DFT results

compound & space group & case & functional & remark & isotropic part of the ¹⁷O hyperfine tensor [MHz] & anisotropic ¹⁷O hyperfine coupling constant b (A∥ = a + 2b) [MHz] \\
\hline
α-quartz silicon dioxide & #154 & As incorporated on the Si sublattice neighboring As incorporated on the Si sublattice, charge +1, spin 1/2, about C1 symmetry, nucleus: O with 1 Si at 1.64 Å and 1 As at 1.71 Å, 1.71 Å from the atom with the most spin & r2SCAN on HSE06 geometries & this charge is never the stable one; in a test radical the isotropic part was over 25% off the all-electron value & -37.4 & -6.98 \\